Simulation summary

r2SCAN+rVV10 predicts that (Ru_WV_Se) pair in suspended monolayer 2H-WSe₂ (remark: a lower bound, as the guest's own compounds aren't counted; not checked against measurements) has a W-rich formation energy for charge state q = 0, with ruthenium supplied from its hcp metal of 2.83 eV and a Se-rich formation energy for charge state q = 0, with ruthenium supplied from its hcp metal of 2.02 eV.
HSE06 gives Sn substitutional at the Mo site of freestanding single-layer 2H-MoTe₂ (remark: a lower bound, as the guest's own compounds aren't counted; not checked against measurements) a zero-charge defect formation energy, molybdenum-rich growth conditions, α phase of tin as reference of 3.33 eV and a zero-charge defect formation energy, tellurium-rich growth conditions, α phase of tin as reference of 2.33 eV.
rev-vdW-DF2 gives Hf-site Sn in free-standing 1T-HfS₂ single layer (remark: not checked against measurements) a formation energy when neutral (from α-Sn and hcp Hf) of 4.12 eV.
rev-vdW-DF2 predicts that Pt-site Re in free-standing 1T-PtSe₂ single layer (remark: not checked against measurements) has a formation energy when neutral (from hcp Re and fcc Pt) of 1.74 eV.
rev-vdW-DF2 predicts that an adatom of Al on free-standing monolayer 1T-PtS2 (remark: the same atoms are lower as another defect; not checked against measurements) has a formation enthalpy of the neutral defect with respect to fcc Al of 1.15 eV.
rev-vdW-DF2 gives the inner-site Si_N defect in an isolated WSi₂N₄ monolayer (remark: the same atoms are lower as another defect; not checked against measurements) a formation energy when neutral (from diamond-structure Si and N2 gas) of 6.99 eV.
rev-vdW-DF2 predicts that Mn substitutional at the S site of freestanding single-layer 2H-WS₂ (remark: a lower bound, as the guest's own compounds aren't counted; not checked against measurements) has a zero-charge defect formation energy, tungsten-rich growth conditions, α phase of manganese as reference of 2.51 eV and a zero-charge defect formation energy, sulfur-rich growth conditions, α phase of manganese as reference of 3.75 eV.
r2SCAN+rVV10 predicts that Br on S's site in free-standing monolayer GaS (remark: a lower bound, as the guest's own compounds aren't counted; not checked against measurements) has a Ga-rich formation energy for charge state q = 0, with bromine supplied from solid Br of 0.35 eV and a S-rich formation energy for charge state q = 0, with bromine supplied from solid Br of 1.82 eV.
r2SCAN+rVV10 predicts that substitutional H on the Se site in a freestanding pentagonal PdSe₂ monolayer (remark: a lower bound, as the guest's own compounds aren't counted; not checked against measurements) has a ΔE_f, neutral charge state, Se-rich, H supplied by H₂ gas of 2.22 eV and a ΔE_f, neutral charge state, Pd-rich, H supplied by H₂ gas of 1.97 eV.
rev-vdW-DF2 predicts that Cr-for-B substitution in a suspended h-BN monolayer (remark: depends on the cell's size; not checked against measurements) has a formation energy of the uncharged defect relative to body-centred cubic chromium and alpha-boron of 4.98 eV.
rev-vdW-DF2 gives N_Se in free-standing monolayer InSe (remark: not checked against measurements) a formation enthalpy of the neutral defect with respect to N₂(g) and Se(s) of 2.75 eV.
r2SCAN+rVV10 gives Cl substitutional at the S site of freestanding single-layer 2H-MoS₂ (remark: a lower bound, as the guest's own compounds aren't counted; not checked against measurements) a ΔE_f, neutral charge state, Mo-rich, Cl supplied by Cl₂ gas of -0.38 eV and a ΔE_f, neutral charge state, S-rich, Cl supplied by Cl₂ gas of 1.00 eV.
r2SCAN+rVV10 predicts that an adatom of H on the Se face on free-standing monolayer WSSe (Janus 2H) (remark: the same atoms are lower as another defect; not checked against measurements) has a ΔH_f(q = 0) vs H₂ gas of 2.00 eV.
HSE06 predicts that the F adatom on freestanding monolayer buckled arsenene (remark: not checked against measurements) has a ΔH_f(q = 0) vs F₂ gas of -1.60 eV.
HSE06 predicts that an adatom of O on the Se face on free-standing monolayer MoSSe (Janus 2H) (remark: not checked against measurements) has a ΔH_f(q = 0) vs O₂ gas of 0.57 eV.
HSE06 predicts that Pt on Pd's site in free-standing monolayer PdS2 (pentagonal) (remark: a hybrid suits the metal reservoir poorly; a lower bound, as the guest's own compounds aren't counted; not checked against measurements) has a neutral defect formation energy (S-rich, Pt from fcc Pt) of -1.44 eV and a neutral defect formation energy (Pd-rich, Pt from fcc Pt) of -0.15 eV.